DFT results

gaseous MoO(NEtMe)4
functional: PBE0-D3(BJ)
d_Mo-O (central atom-ligand bond): 1.683 Å
shortest centre–ligand Mo–N bond length: 1.965 Å
largest Mo-N separation between central Mo and a ligand N: 2.019 Å
IAO charge on the central Mo: 1.56 e
q_Bader(Mo), central atom: 2.49 e

reaction AlH(MeCp)* → AlH* + (MeCp)* on Al/Sc-terminated Al3Sc(111)
functional: rev-vdW-DF2
remark: this method puts whole depositions too far uphill
ΔrE for separately adsorbed species: -0.34 eV

[AsO₂(H₃SiO₄)(OH)]- in aqueous media, tetrahedral, singlet, ligand bound by 1 O, protonated at O ×3; ligand, in any protonation state: silicate
functional: ωB97M-V/SMD//B3LYP-D4 with 12 explicit outer waters
net intrinsic atomic orbital charge of the outer-sphere water molecules: -0.11 e

ZnEt2 adsorbed on amorphous Si3N4 with 4.3 NH2 and 4.3 NH per nm², coverage 0.43 per nm², intact
functional: r²SCAN+rVV10
remark: one small patch, and a learned potential made the glass; the surface is metastable, as it has a lower form
shortest Zn_ads–N_surf bond distance: 2.29 Å
largest Δd(Zn-C) on adsorption: 0.069 Å

amorphous-phase InGaZnO₄, O atom (bonded to 1 In, 1 Ga and 2 Zn; 3.52 Å from the defect) at an O vacancy (charge 0; the missing O was bonded to 2 In and 1 Zn; nearest metals Zn at 1.7 Å, In at 1.8 Å, In at 2.2 Å, Zn at 2.7 Å and Zn at 3.1 Å)
functional: HSE06 on r²SCAN geometries
remark: such values missed their lab check; a learned potential made the glass
¹⁷O NMR quadrupolar coupling parameter C_Q: -3.01 MHz

a-HfO₂/a-In₃GaZn₂O₈ interface with a nearby oxygen vacancy, 2.8 Å into the amorphous In3GaZn2O8 from interface 2, total charge +1, reaction: H in the O vacancy → the vacancy + H on a nearby anion
functional: HSE06
remark: one path at one site in one model; the reactants have a lower arrangement; not checked against measurements
ΔE‡ (forward): 1.15 eV

Si–C cleavage reaction SiF₃–CH₃ + 2 HF in water (cluster model of low-k OSG), 3 further explicit waters, etchant at 1 mol/L, its parts already together, associative path
functional: ωB97M-V/SMD//B3LYP-D4
remark: this method missed its lab check
G_rel of the reactant complex (RC) at 25 °C, with the infinitely separated reactants set to zero: 29.1 kJ mol⁻¹
first transition-state free energy with respect to infinitely separated reactants (silicon–fluorine bond formation and hydrogen transfer, 25 °C): 44.8 kJ mol⁻¹
ΔG of the adduct intermediate with respect to the separate reactants at 25 °C: 35.4 kJ mol⁻¹
Gibbs energy of the second transition state relative to the separated reactants (Si-F forms, Si-C breaks and H transfer, 25 °C): 141.2 kJ/mol
product-complex free energy at 25 °C, referenced to the free reactants: -89.2 kJ mol⁻¹

In-Ga-Zn oxide (amorphous, 3:1:1 metal atomic ratio), 13 O atoms (those within 4 Å of the defect) at an O vacancy (charge +2; the missing O was bonded to 2 In and 2 Zn; nearest metals In at 2.2 Å, In at 2.3 Å, Zn at 2.4 Å, Zn at 2.8 Å and Zn at 3.0 Å)
functional: r²SCAN
remark: not checked against measurements; a learned potential made the glass; without the cell's charged background, about 0.2 eV higher per unit of positive charge
mean O 1s binding energy shift in the initial-state approximation, relative to the same atoms without the defect: 0.20 eV

amorphous In-Ga-Zn oxide (In:Ga:Zn = 4:2:3), Zn atom (bonded to 4 O; 3.46 Å from the defect) at an O vacancy (charge 0; the missing O was bonded to 2 In, 1 Ga and 1 Zn; nearest metals In at 1.7 Å, Zn at 1.9 Å, In at 2.5 Å, Ga at 2.6 Å and Zn at 3.5 Å)
functional: r²SCAN
remark: not checked against measurements; a learned potential made the glass; it may ionize in a larger cell; with the core hole its sign may differ
initial-state ΔBE(Zn 1s) vs. the Zn mean in the defect-free film: 0.39 eV
Zn 1s binding energy shift in the initial-state approximation, relative to the same atom without the defect: 0.03 eV

bare copper(111), reaction [C6H6N]* + HfCp2Cl2 → Cl* + [C6H6N]Hf(C5H5)2Cl (HfCp2Cl2 = dichlorobis(cyclopentadienyl)hafnium) at a full inhibitor layer of aniline (bound by aniline → C6H6N* + ½ H2; 5.4 per nm²), less one molecule per cell,, 1.48 nm² cell, gas at 10 Pa
functional: transition-state theory on optB88-vdW//r²SCAN+rVV10
remark: not checked against measurements; a surface atom is drawn up, over an unknown barrier; an inhibitor lifts off the surface, over an unknown barrier; an unconfirmed saddle; with estimated vibrations
Arrhenius activation energy of the reaction from the adsorbed state at 250 °C: 2.20 eV
log10 of the forward rate constant from the adsorbed state (s⁻¹) at 250 °C: -8.6
log10(k_rev/s⁻¹) at 250 °C: 4.8
log10 of the reactive sticking probability at 250 °C: -21.1

substitutional Cu at the Si site 5.0 Å below the Ni/Si-terminated NiSi(010) surface, axes b < a < c
functional: BEEF-vdW on rescaled rev-vdW-DF2 geometries
remark: the same calculation in rev-vdW-DF2 missed its lab check on pure metals
Cu-for-Si substitution energy vs. solid copper and silicon: 1.18 eV

(2,4-dimethylpentadienyl)(ethylcyclopentadienyl)ruthenium adsorbed on W(110), with half a layer of O in threefold hollows (2×1), coverage 0.88 per nm², intact
functional: rev-vdW-DF2
remark: not checked against measurements
E_ads (negative for stable adsorption): -1.00 eV